DFT results

DFT (r2SCAN) predicts that a sheet of Bi2S3 has a CBM effective mass of 0.16 mₑ.

DFT (PBEsol) gives InAl₄BN₆ (P3m1, No. 156) a CBM effective mass of 0.53 mₑ.

PBE+D3(BJ) predicts that Sb₂Se₃ (Pnma, No. 62) (+0.75% uniaxial strain along [010]) (remark: doubtful) has a CBM effective mass of 0.18 mₑ. In the lab, unstrained Sb2Se3 (Pnma) shows an electron mass of 2.2 m_e.

DFT (PBEsol) gives ordered Ga₀.₅Al₁.₅O₃ (R3, No. 146) (+3.6% shear strain between [11-20] and [0001]) a CBM effective mass of 0.38 mₑ.

DFT (PBEsol) gives SnS₂ (I4̄2d, No. 122) a CBM effective mass of 0.29 mₑ.

PBE+D3(BJ) gives W3MoS4Se4 (Cm) (+0.8% biaxial strain in the (100) plane) (remark: doubtful) a CBM effective mass of 0.58 mₑ.

DFT (PBEsol) predicts that Cu₄In₃ScO₈ (P2/m, No. 10) (on the lattice of Cu4In3GaO8) has a CBM effective mass of 0.51 mₑ.

DFT (PBEsol) predicts that Ca2OF2 (Cmmm) (on the lattice of Sr2OF2) has a CBM effective mass of 0.55 mₑ.

DFT (PBEsol) predicts that Al₂B₃N₅ (C2, No. 5) (-1.5% biaxial strain in the (001) plane) has a CBM effective mass of 0.39 mₑ.

r2SCAN+rVV10 predicts that Sn₂GeSiO₈ (Pm, No. 6) (+1% biaxial strain in the (001) plane) has a CBM effective mass of 0.23 mₑ.

DFT (r2SCAN) gives BaSrTi2O6 (P4/mmm) (-0.5% biaxial strain in the (110) plane) a CBM effective mass of 0.62 mₑ.

rSCAN gives GaAl₂P₃ (I4̄m2, No. 119) (+2% biaxial strain in the (100) plane) (remark: doubtful) a CBM effective mass of 0.35 mₑ.